1. Ru(tmm)(CO)3 adsorbed on Al-terminated RuAl(100) precovered with 1.9 tmm per nm², 1.61 nm² cell, tmm: trimethylenemethane: rev-vdW-DF2 maximum C-O bond length within the adsorbate 1.34 Å
2. Rh(C2H4)2(acac) adsorbed on Rh(111) precovered with 1.3 acac per nm², 1.57 nm² cell, acac: acetylacetonate: rev-vdW-DF2 maximum C-O bond length within the adsorbate 1.40 Å